Simulation summary

| compound | symmetry | method | volume per atom [Å³/atom] |
|---|---|---|---|
| NaLiCu2Cl4 | I-42m | DFT-r2SCAN | 21.5 |
| K₂NpSe₄Y | P2/m, monoclinic | r2SCAN+rVV10 | 29.4 |
| Ag₂Au₂GaMg | Pmc2₁, orthorhombic | DFT-r2SCAN | 17.6 |
| Ta₁₃W₃ | Amm2, orthorhombic | DFT-r2SCAN | 17.6 |
| MnNbO3F | P21/m | r2SCAN+U | 12.9 |
| CoCuRhTi | Pmmm, orthorhombic | DFT-r2SCAN | 12.7 |
| La6YMg5 | Cmmm | DFT-r2SCAN | 32.2 |
| Sc₃Sn₂Zr | P-4m2, tetragonal | DFT-r2SCAN | 23.8 |
| TaZnAl | Amm2 | DFT-r2SCAN | 14.9 |
| CuNiPtSn | F-43m, cubic | DFT-r2SCAN | 14.5 |
| As₂PSc₆Te₃ | C2/m, monoclinic | DFT-r2SCAN | 22.6 |
| As₄Hf₂Ni₄Ti | Pm, monoclinic | DFT-r2SCAN | 15.3 |
| AcBrSi | R-3m, rhombohedral | r2SCAN+rVV10 | 29.9 |
| Ge₂La₆Ni | P-62m, hexagonal | DFT-r2SCAN | 28.2 |
| CaMn₄P₁₂ | Im-3, cubic | DFT-r2SCAN | 14.8 |
| AgSb₄Y₂ | P-4m2, tetragonal | r2SCAN+rVV10 | 26.3 |
| Al₅Co₂CuTi₂ | P4/mbm, tetragonal | DFT-r2SCAN | 14.1 |
| Ba5Ge2Si | I4/mcm | DFT-r2SCAN | 38.0 |
| NaRuH2Cl8 | C2/m | r2SCAN+rVV10 | 22.4 |
| BiRh₂Sb | P2₁/c, monoclinic | DFT-r2SCAN | 20.1 |
| AlIn₂Ir₂PdZr₃ | Amm2, orthorhombic | DFT-r2SCAN | 18.5 |
| BaClSTl | R3m, rhombohedral | r2SCAN+rVV10 | 33.3 |
| AgNiPdF6 | P42nm | r2SCAN+U | 13.2 |
| Cl₆LiNa₂Sc | R3, rhombohedral | DFT-r2SCAN | 23.0 |
| MgZrTi | P4/nmm | DFT-r2SCAN | 20.9 |
| CoSiV₆ | Pm-3, cubic | DFT-r2SCAN | 12.6 |
| Br₃CuK | P2₁/c, monoclinic | r2SCAN+rVV10 | 27.2 |
| Sr2PdPt3As4 | P-4m2 | DFT-r2SCAN | 20.0 |
| Ca2RhIrN2 | Pmmm | DFT-r2SCAN | 16.3 |
| AlIrMnTa | F-43m, cubic | DFT-r2SCAN | 14.0 |
| CrHf₆Sb₂ | P-62m, hexagonal | DFT-r2SCAN | 21.0 |
| Br₆CsGePm | P312, trigonal | r2SCAN+rVV10 | 40.1 |